Task: estimate the HSE06 on r²SCAN geometries result for a hydroxyl's O at interstitial H (charge -1; with two electrons trapped on metals) in low-density a-InGaZnO$_{4}$ model with ρ = 5.24 g·cm⁻³ (remark: such values missed their lab check; a learned potential made the glass; some sites may ionize in a larger cell; some sites aren't minima in HSE06; most sites include a lasting rearrangement of the glass; most sites are probably less stable than at charge +1).
Answer: average absolute ¹⁷O quadrupole coupling constant C_Q for 32 sites 6.16 MHz, lowest absolute value of C_Q(¹⁷O) across 32 sites 3.89 MHz, maximum magnitude of the ¹⁷O quadrupolar coupling constant C_Q over 32 sites 7.48 MHz, 1σ spread in the magnitude of C_Q(¹⁷O) across 32 sites 0.90 MHz, ¹⁷O C_Q magnitude (mean of the 3 sites with 1 Ga and 1 Zn neighbors) 6.87 MHz and ¹⁷O C_Q magnitude (mean of the 6 sites with 2 In and 1 Zn neighbors) 6.30 MHz

Task: estimate the r²SCAN result for the O atom (of those within 4 Å) whose 1s level changes most at an O vacancy (charge +2) in amorphous mixed oxide of indium, gallium and zinc in the atomic proportions 4:1:1 (remark: such values missed their lab check; a learned potential made the glass; some sites include a lasting rearrangement of the glass).
Answer: size of the quadrupole coupling C_Q of ¹⁷O (mean over the 3 sites where it's bonded to 3 In) 5.76 MHz

Task: estimate the LAK on r²SCAN geometries result for the O atom (of those within 4 Å) whose 1s level changes most at an O vacancy holding one H (charge +1) in amorphous mixed oxide of indium, gallium and zinc in the atomic proportions 2:1:1 (remark: such values missed their lab check; a learned potential made the glass; some sites include a lasting rearrangement of the glass).
Answer: ¹⁷O C_Q magnitude (mean of the 4 sites with 3 In and 1 Ga neighbors) 2.24 MHz

Task: estimate the HSE06 on r²SCAN geometries result for the O atom (of those within 4 Å) whose 1s level changes most at an O vacancy (charge +2) in amorphous mixed oxide of indium, gallium and zinc in the atomic proportions 1:4:1 (remark: such values missed their lab check; a learned potential made the glass; some sites include a lasting rearrangement of the glass).
Answer: average absolute ¹⁷O quadrupole coupling constant C_Q for 8 sites 4.81 MHz, lowest absolute value of C_Q(¹⁷O) across 8 sites 3.63 MHz, maximum magnitude of the ¹⁷O quadrupolar coupling constant C_Q over 8 sites 6.84 MHz and 1σ spread in the magnitude of C_Q(¹⁷O) across 8 sites 1.18 MHz